First-principles data

When tetragonal Na4Cu6Mg2As4S13 (space group #121) is calculated with HSE06, the calculated Eg (direct) is 2.46 eV, the calculated density is 3.14 g/cm^3 and the decomposition energy (negative if stable) is 44 meV/atom.
When ZnBe4Te5 (space group Cmc21) is calculated with r²SCAN, the average volume per atom is 23.7 Å3/atom.